DFT results

## N on O's site near the interface of amorphous HfO2 on amorphous InGa3Zn2O8, 0.1 Å into the amorphous InGa3Zn2O8 from interface 1, at a site bonded to 2 Hf + 1 In
HSE06 hybrid DFT results
remark: one site in one model; the glass itself may hold the carrier; includes a wider rearrangement of the stack; not converged with the cell's size; this method missed its lab check; includes rebonding
mass-weighted displacement ΔQ between the charge states (+4/+3): 23.7 amu^½ Å

## quartz (SiO2) (P3_221, no. 154), carbon-lithium pair (C_Si–Li_i), 0 charge state, S = 1/2, symmetry close to C1
HSE06 hybrid DFT results
net spin on all the C atoms: 0.67 electrons
net spin on all the Li atoms: 0.01 electrons
net spin on all the O atoms: 0.29 electrons
net spin on all the Si atoms: 0.02 electrons

## bare Cu(111) surface, O atom (bonded to C and Sn, and to Cu of the surface; one of 2 alike) of intact adsorbed Sn(OMe)4, coverage 1.14 × 10¹⁴ cm⁻²
RPBE ΔSCF on r²SCAN+rVV10 geometries results
remark: its lab check passed, but had no case like this; partly dissociated, with a bond stretched by over 18%
core-level O 1s binding energy (from the Fermi level, calibrated to one measured line): 530.47 eV

## theta-Al2O3, aluminum vacancy defect (Vac_Al), at the Al site with 4 O neighbors (average distance 1.77 Å), spin moment 2 μB in the -1 charge state and 1 μB in the -2 charge state, with the -1 charge state in a metastable structure
HISS results
mass-weighted displacement ΔQ between the charge states (-1/-2): 1.62 amu^½ Å
largest displacement of an atom between the charge states (-1/-2): 0.14 Å

## vitreous CaMgSi2O6, one triplet O2 molecule, at the bottleneck in one periodic cell, closest contact 2.16 Å between O of the gas and Mg of the glass, opening centred 1.91 Å from the nearest atom of the undisturbed structure
r²SCAN on r²SCAN+rVV10 geometries results
remark: not checked against measurements; a learned potential made the glass; bonds of the glass change; the search can miss sites where the gas takes an electron or reacts; what the saddle joins is unconfirmed; one of the path's saddles is unconfirmed, so the barrier may be too low; the top is approximate, as no saddle converged
barrier to permeation (highest point of the easiest path through the glass, relative to the free gas): 1.78 eV
barrier to diffusion (highest point of the easiest path through the glass, relative to the lowest site): 1.58 eV

## single Zn atom adsorbed at the B step edge (triangular microfacet) of Ru(0001)
DFT (PBEsol) results
distance to the nearest Ru atom (at the step's foot): 2.54 Å
Bader charge (at the step's foot): 0.19 e
magnitude of its Hirshfeld spin moment (at the step's foot): 0.00 μB

## SiO2 on the polar faces of GaN, Ga atom (bonded to 1 F at 1.78 Å and 3 N at 1.93 to 1.95 Å; bonded to the added F; 0.8 Å into the GaN from the interface at the Ga face (0001) of GaN) at a Ga dangling bond (backed by three N) with added F (charge 0; at the interface at the Ga face (0001) of GaN) in a stack
HSE06 ΔSCF results
remark: atoms' shifts narrowly missed their lab check; one small model of the interface
core-level Ga 2p binding-energy shift (relative to the mean line inside the GaN without the defect): 0.01 eV

## hydroxylated monoclinic ZrO2(-111), with 4.5 bridging OH per nm², C atom (bonded to 2 H, N and C) of intact adsorbed (3-aminopropyl)triethoxysilane, coverage 0.75 per nm²
r²SCAN on r²SCAN+rVV10 geometries results
remark: a bond of the surface opens
Bader charge of C (ground state): 0.36 e
Bader charge of C (with the core hole, counting its charge): -0.76 e
adsorbate's gain of Bader electrons with the core hole (which overstates the charge transfer): 0.13

## an O vacancy near the interface of monoclinic HfO2(001) on amorphous SiO2, 2.2 Å into the amorphous SiO2 from interface 1, total charge 0, reaction: among the atoms of Si-Si + HCl, a step that breaks Si-Si and Cl-H and forms Hf-Cl, Hf-O, Si-Cl, Si-O and Si-H
HSE06 hybrid DFT results
remark: one path at one site in one model; not checked against measurements
reaction energy (final less initial state): -2.16 eV

## amorphous gallium-zinc oxide (1:1 Ga:Zn), O atom (bonded to 2 Ga and 1 Zn; 3.10 Å from the defect) at interstitial H (charge +1; as a hydroxyl; nearest metals Ga at 2.4 Å, Zn at 2.6 Å, Zn at 2.9 Å, Ga at 3.2 Å and Zn at 3.2 Å)
r2SCAN meta-GGA results
remark: such values missed their lab check; a learned potential made the glass; includes a lasting rearrangement of the glass
quadrupole coupling C_Q of ¹⁷O: 5.60 MHz
field-gradient asymmetry η: 0.35

## HfO2, primary Hf recoil, baddeleyite-type monoclinic phase, a < b < c, β = 99°, 7 O neighbours, 192 atoms at 0 K, PKA launched ≈3° from [010], at 38° to the closest bond vector, impact parameter 1.3 Å to the O atom 1.6 Å along the path
r²SCAN molecular dynamics results
remark: this method missed its lab check in oxides
threshold displacement energy (for any lasting damage): 41.0 eV

## R-type 2L-WS2 in a sliding-induced stacking transition from AbA BcB to AbA CaC, ε_biaxial = -1%, registry given bottom first, anions in caps
optB86b-vdW results
remark: not checked against measurements
peak interlayer shear stress: 458 MPa